Calculated properties

According to DFT-HSE06, As substituting for Se in Zn3SSe2 in I-4m2, No. 119 (site fraction 1/10) has a computed largest energy gap near the Fermi level of 1.748 eV, a computed energy gap between occupied and unoccupied states of 0.546 eV, a net spin magnetic moment per cell of 1 Bohr magnetons and a maximum spin magnetic moment on a single atom of 0.296 Bohr magnetons. At the DFT-HSE06 level, Al substituting for Pb (site 1 of 5) in Pb5Sn2S5Se2 in Cm, No. 8 (site fraction 1/15) shows a computed largest energy gap near the Fermi level of 0.688 eV and a computed energy gap between occupied and unoccupied states of 0.000 eV.